Relaxed structures from a DFT study of the gas-phase reaction MoF6 + Si(NH2)4 → Mo(NHSi(NH2)3)F5 + HF; second reactant: a molecular model of an amino group, surface modeled: silicon nitride

They can include metastable forms and fragments. Learned potentials proposed many of the starting structures.

A free molecule (5 F, 7 H, 1 Mo, 4 N and 1 Si atoms, singlet), relaxed in ωB97X-D3(BJ):
18
pbc="F F F"
Mo 1.466 -0.609 -0.993
F 2.4 -1.123 0.533
F 2.766 0.752 -0.907
F 0.463 0.72 -1.93
F 1.47 -2.465 -1.244
F 2.151 -0.804 -2.691
N -0.29 -1.133 -0.355
H -0.616 -2.063 -0.568
Si -0.94 0.191 0.51
N 0.712 0.856 0.548
H 1.25 0.708 1.395
H 0.893 1.785 0.188
N -1.623 -0.302 1.974
H -1.351 -1.156 2.434
H -2.18 0.302 2.556
N -1.952 1.338 -0.214
H -1.666 1.748 -1.091
H -2.954 1.255 -0.143
